DFT results

| crystal | space group | method | B0 [GPa] |
|---|---|---|---|
| Pt3AlSi5 | Imm2 | DFT (r2SCAN) | 167 |
| tetragonal Be₂CdGe₅As₂Te₂ | P4̄m2, #115 | DFT (r2SCAN) | 64 |
| CoAuO2 | P63/mmc | DFT (r2SCAN) | 214 |
| monoclinic Tl₄PbCdV₆O₂₄ | C2/m, #12 | r²SCAN+U | 71 |